Computed values

rev-vdW-DF2 gives Ir(hfac)(CO)2* → Ir(CF3C(O)CC(CF3)O)(CO)2* + H* on Ir(111) with 5.6 NH nm⁻² preadsorbed (1.61 nm² cell, hfac: hexafluoroacetylacetonate) (remark: this method missed its lab check on clean surfaces' barriers; the layer rearranges into a lower form than its reference; the layer has a lower arrangement that the search missed; the barrier may be too high, as the path starts above the reactants' lowest state; counts from the reactant's rearranged layer; the top may be too high, as its layer is in a higher form than the reactant's; the search may have missed a lower arrangement of the layer) an activation barrier from the adsorbed reactant of 1.97 eV. HSE06 gives the Ga_{Zr}-Ge_{Zr} associate in monoclinic ZrO2 (charge 0, spin 1/2, about C1 symmetry, nucleus: Zr with 7 O at 2.07 to 2.24 Å, 3.89 Å from the atom with the most spin) (remark: a lower, rearranged state exists; the isotropic part is numerically unsure by about 3 MHz; the isotropic part lacks core polarization) an isotropic ⁹¹Zr hyperfine coupling a of 0.67 MHz. r²SCAN predicts that the C_{N}-C_{N} associate in zincblende BN (charge 0, atom: C with 4 B at 1.56 to 1.73 Å, part of the defect) has a Bader charge of C (ground state) of -1.96 e. RPBE at r2SCAN's lattice predicts that Si on Al's site next to Zr on Al's site in wurtzite AlN (P63mc) (charge 0, C1 symmetry, local vibrational mode: the only one, mainly a stretch of N-Si) (remark: may lie within the host's longitudinal optical band) has a harmonic wavenumber of 912 cm-1. HSE06 predicts that an N vacancy with added H and F near the interface of Al2O3 on GaN(0001) (1.5 Å into the GaN from interface 1, the Ga face, (0001), of GaN against Al2O3) (remark: one site in one model; this method missed its lab check) has an isotropic Ga-69 hyperfine coupling of the atom with the most spin (charge state -2) of 1327.7 MHz. RPBE on r2SCAN geometries gives Li migration by the vacancy mechanism in Ta (Im-3m) (on Ta's site, paired with a vacancy of Ta) (remark: the same calculation in r2SCAN missed its lab check on differences between solutes) an activation energy of diffusion with equilibrium vacancies of 3.50 eV and an activation energy of diffusion at a fixed vacancy concentration of 0.56 eV. LAK on r2SCAN geometries predicts that an O atom (bonded to 2 In and 2 Zn; 3.31 Å from the defect) at an O vacancy (charge +2; the missing O was bonded to 1 Ga and 3 Zn; nearest metals Zn at 1.7 Å, Zn at 2.4 Å, Ga at 2.4 Å, Zn at 3.0 Å and Ga at 3.3 Å) in amorphous In-Ga-Zn oxide (In:Ga:Zn = 1:1:2) (remark: such values missed their lab check; a learned potential made the glass; includes a lasting rearrangement of the glass; the sign means little, as η is near 1) has a quadrupole coupling C_Q of ¹⁷O of -1.00 MHz. LAK on r2SCAN geometries gives a Zn atom (bonded to 4 O at 1.90 to 2.08 Å) in amorphous mixed oxide of indium, gallium and zinc in the atomic proportions 2:1:3 (defect-free, quenched sample 3) (remark: such values missed their lab check; a learned potential made the glass; the sign means little, as η is near 1) a quadrupole coupling C_Q of ⁶⁷Zn of 17.7 MHz. r2SCAN molecular dynamics gives a primary knock-on antimony atom in Sb2Te3 (tetradymite structure, bonded to 6 Te, 140-atom cell at 0 K, at r2SCAN+rVV10's lattice, kicked along [-0.84 1 -0.16 -0.28], 14° from pointing at a bonded neighbour, on a line that passes 0.8 Å from the Te atom 3.1 Å ahead) (remark: not checked against measurements; an atom ends near the limit at which its site counts as vacant) a threshold displacement energy (for a Frenkel pair, not necessarily of the struck atom) of 10.4 eV. optB86b-vdW predicts that 1L-MoS2 on polar 1L-CuBiP2S6 (2×2 on 1×1 cells, the polar layer strained to fit, the polar layer's dipole towards MoS2, which lies on its side with the Cu) (remark: not checked against measurements; this method probably binds layers somewhat too strongly) has an interlayer binding energy of 20.96 meV/Å². rev-vdW-DF2 gives AlH2(acac)* → AlH2* + acac* on Pt(111) (acac: acetylacetonate) (remark: this method missed its lab check; the path may rise further; only an estimate, as no saddle converged; further bonds break past the saddle) an activation barrier from the adsorbed reactant of 0.09 eV and an energy of the transition state relative to the gas-phase reactant of -0.22 eV. r2SCAN on r2SCAN+rVV10 geometries gives one Ne atom in amorphous La2Si2O7 (at one cell's lowest site, centred 2.55 Å from the nearest atom of the undisturbed glass, closest contact Ne to O 2.59 Å) (remark: not checked against measurements; a learned potential made the glass) a solution energy (from the free gas, negative if bound) of 0.15 eV. rev-vdW-DF2 predicts that the decomposition of chemisorbed or physisorbed CH3CHCH3 to surface-bound CH3CHCH2 and H on Si/Ti-terminated Ti5Si3(0001) (remark: this method missed its lab check; the program warned about an electronic state; the barrier may be too low, as DFT didn't follow the whole path) has an activation barrier from the adsorbed reactant of 0.82 eV. r²SCAN predicts that an O atom (bonded to 1 In, 1 Ga and 2 Zn; to 1 In and 3 Zn without the defect; 3.45 Å from the defect) at an O vacancy holding two H (charge 0; as two H on metals; the missing O was bonded to 4 Zn; nearest metals Zn at 1.9 Å, Zn at 1.9 Å, Zn at 1.9 Å, Zn at 2.2 Å and Ga at 3.5 Å) in amorphous mixed oxide of indium, gallium and zinc in the atomic proportions 5:1:6 (remark: not checked against measurements; a learned potential made the glass; with the core hole its sign may differ) has an initial-state O 1s binding-energy shift (relative to its element's mean in the defect-free film) of -0.32 eV and an initial-state O 1s binding-energy shift (relative to the same atom without the defect) of 0.30 eV. PBEsol ΔSCF on r2SCAN+rVV10 geometries predicts that a C atom (bonded to 2 H, C and Ga; C-C 1.52 Å, C-Ga 2.00 Å) of intact adsorbed GaEt3 on uncovered (0001) face of cobalt (coverage 1.19 per nm²) (remark: its lab check passed, but had no case like this; at best metastable, as a reacted form is lower) has a core-level C 1s binding energy (from the Fermi level, calibrated to one measured line) of 283.32 eV. optB88-vdW//rev-vdW-DF2 predicts that the reaction AlH2(hfac)* → AlH2* + hfac* on Cu(111) (hfac: hexafluoroacetylacetonate) (remark: this method puts whole depositions too far uphill; a bond is so stretched that an adsorbate may be little more than its pieces) has a reaction energy (each species adsorbed separately) of 1.67 eV. PBEsol ΔSCF on r2SCAN+rVV10 geometries predicts that an F atom (bonded to C; one of 3 alike) of intact adsorbed CF3COOH on uncovered (110) face of tungsten (coverage 0.88 per nm²) (remark: not checked against measurements) has a core-level F 1s binding-energy shift (relative to F bonded to C in gaseous CF3COOH, after adding the adsorbate-free surface's work function) of -1.92 eV. HSE06 (partly with r2SCAN force constants) + T-matrix and Boltzmann transport gives interstitial B in rutile GeO2 (P42/mnm) (charge +3, no free-carrier scattering, 1e20 defects/cm³, averaged over directions) (remark: the same calculation in r2SCAN missed its lab check on dopants that give free carriers; the defect's scattering is probably a little low) a reduction of the lattice thermal conductivity at 300 K of 28 % and an added thermal resistivity at 300 K of 7.5 m K/kW. r2SCAN+rVV10 predicts that the band of the bend of CH bonded to two C (the 6th highest in wavenumber of 9 such; one mode per cell) at the reacting site after the step N-H* + SiPh(OMe)3 → N-SiPh(OMe)2* + MeOH on (0001) face of beta-Si3N4 carrying 6.0 NH2 sites and 6.0 NH sites per nm² (1.5 nm² cell) (remark: such values missed their lab check in r2SCAN+rVV10; the product may have lower forms) has a harmonic wavenumber of 933 cm-1 and a harmonic wavenumber with D in place of H of 761 cm-1. rev-vdW-DF2 gives CCHCHCHCO/Rh(100) a net Bader charge on the adsorbate of -0.92 e, a work function change on adsorption (one adsorbate per 1.16 nm²) of -0.49 eV and a highest harmonic wavenumber of the adsorbate of 3050 cm-1. binary-encounter-Bethe (BEB) theory on G0W0 levels//ωB97X-D3(BJ) gives gaseous SiMe2(OMe)2 (name: dimethoxydimethylsilane) (remark: not checked against measurements) an electron-impact ionization rate coefficient (Maxwellian electrons, kT = 2 eV) of 2.8e-16 m³/s, an electron-impact ionization rate coefficient (Maxwellian electrons, kT = 3 eV) of 2.7e-15 m³/s, an electron-impact ionization rate coefficient (Maxwellian electrons, kT = 5 eV) of 2.1e-14 m³/s and an electron-impact ionization rate coefficient (Maxwellian electrons, kT = 10 eV) of 1.2e-13 m³/s. LAK on r2SCAN geometries predicts that an O atom (bonded to 2 Ga and 2 Zn; 3.02 Å from the defect) at an O vacancy with one H 2.4 Å away (charge -1; as H on metal; the missing O was bonded to 1 Ga and 2 Zn; the metals nearest to the vacant site are Ga at 1.4 Å, Zn at 1.6 Å, Zn at 1.7 Å, Ga at 3.3 Å and Ga at 3.4 Å) in amorphous Ga-Zn oxide (Ga:Zn = 1:1) (remark: such values missed their lab check; a learned potential made the glass; metals trap two of the electrons) has a quadrupole coupling C_Q of ¹⁷O of -3.24 MHz. r2SCAN+rVV10 gives an unsupported (111) nanosheet comprising 6 cationic layers of m-ZrO2 (P21/c) (bare, doped with 1 Ti for Zr per 49 Å² cell, dopants in the outermost cation layer) (remark: not checked against measurements; the k-mesh can miss a band edge) an ionisation energy (face near the dopants) of 7.42 eV, an ionisation energy (far face) of 7.12 eV, an electron affinity (face near the dopants) of 3.64 eV, an electron affinity (far face) of 3.34 eV and a computed band gap (counting any surface states) of 3.78 eV. r²SCAN predicts that In2O3 (cubic, Ia-3) with 6.25% Ce occupancy of the In sublattice (1.9×10²¹ cm⁻³) (periodic array of neutral dopants, site beside 6 O, at the undoped r2SCAN lattice, site symmetry 2, no spin-orbit coupling) (remark: not checked against measurements; another form is close in energy, and other methods may prefer it; dopant states pin the Fermi level, so the carrier count is an estimate) has a magnetic moment per dopant of 0.66 μB, a magnetic moment on Ce of 0.61 μB and a magnetic moment on Ce's neighbors of -0.04 μB. r²SCAN predicts that Zn interstitial in a-TaB2 (relaxed from the largest voids, mean over sites) (remark: this method missed its lab check; a learned potential made the glass; other atoms move most in some hops; single hops understate the barrier to diffusion) has a barrier of the easiest single hop of 1.64 eV and a solution energy at the easiest hop's saddle (against bulk Zn) of 2.95 eV. TASK gives a-ZrO2/a-SiO2 interface with a nearby oxygen vacancy (4.0 Å into the amorphous ZrO2 from interface 2, at a site bonded to 3 Zr) (remark: one site in one model; shallow levels aren't counted; a nearby site is lower; a lower state of another sort isn't counted; a charge that is stable in HSE06 wasn't tried in r2SCAN; a lower structure may be missing) a stable charge with the Fermi level at the VBM of amorphous ZrO2 of 2 e and a stable charge with the Fermi level at the CBM of amorphous ZrO2 of -1 e. HSE06 on r2SCAN+rVV10 geometries gives 2H-WSe2 (space group P63/mmc) with Ru replacing 4.17% of the W atoms (6.7×10²⁰ cm⁻³) (bulk layered crystal, periodic array of neutral dopants, at the undoped r2SCAN+rVV10 lattice, site symmetry mm2, no spin-orbit coupling) (remark: not checked against measurements; another form is close in energy, and other methods may prefer it) a shift on doping of the fourth-lowest level into which the conduction band edge splits of 0.077 eV, a spectral weight of the fourth-lowest level into which the conduction band edge splits of 11 %, a shift on doping of the fifth-lowest level into which the conduction band edge splits of 0.330 eV and a spectral weight of the fifth-lowest level into which the conduction band edge splits of 11 %. LC-ωPBE-D3(BJ)/SMD//B3LYP-D4 predicts that the aqueous cleavage of the Si-P bond of Si(OH)3-PH2 (a cluster model of phosphorus-doped silicon) by HF (3 further explicit waters, etchant at 1 mol/L, associative path) (remark: this method missed its lab check) has a Gibbs energy of the reactant complex relative to the separated reactants (25 °C) of 19.6 kJ/mol, a Gibbs energy of the first transition state relative to the separated reactants (Si-F forms and 2 H transfers, 25 °C) of 61.1 kJ/mol, a Gibbs energy of the intermediate relative to the separated reactants (adduct, 25 °C) of 39.5 kJ/mol, a Gibbs energy of the second transition state relative to the separated reactants (Si-P breaks and H transfer, 25 °C) of 50.9 kJ/mol and a Gibbs energy of the product complex relative to the separated reactants (25 °C) of -81.0 kJ/mol. HSE06+D3(BJ) gives an O vacancy with added 2 H near the interface of amorphous Al2O3 on monolayer MoS2 (1.5 Å into the amorphous Al2O3 from interface 1) (remark: one site in one model; includes a wider rearrangement of the stack; a lower structure may be missing; the passivant doesn't stay bonded at the defect; an unsure charge correction; not checked against measurements) a binding energy (positive if bound) relative to 2 separate atoms of interstitial H 6.5 Å into the amorphous Al2O3 (Fermi level at the VBM of monolayer MoS2) of -0.38 eV and a binding energy (positive if bound) relative to 2 separate atoms of interstitial H 6.5 Å into the amorphous Al2O3 (Fermi level at mid-gap of monolayer MoS2) of -0.38 eV. dielectric-dependent range-separated hybrid r2SCAN gives Zn-for-S substitution in a freestanding 2H-phase WS2 monolayer a most stable charge with Fermi level in mid gap of 0.00 e, a highest stable charge of 1 e and a lowest stable charge of -1 e. rev-vdW-DF2 with HSE06 band edges predicts that a Cr_{i} center in yttrium aluminum garnet (Y3Al5O12) (with the pure elements as reservoirs) (remark: a lower state may be missing; an unsure finite-size correction; not checked against measurements) has a formation energy with Fermi level in mid gap of 3.78 eV and a most stable charge with Fermi level in mid gap of 3 e. HSE06 on r2SCAN geometries predicts that a Zn atom (bonded to 4 O; 3.72 Å from the defect) at interstitial H (charge -1; as H on metal; nearest metals Zn at 1.6 Å, Zn at 1.9 Å, In at 2.2 Å, Zn at 3.0 Å and In at 3.4 Å) in amorphous In-Zn oxide (In:Zn = 1:2) (remark: such values missed their lab check; a learned potential made the glass; usually not the lowest form at this charge) has a quadrupole coupling C_Q of ⁶⁷Zn of 22.3 MHz.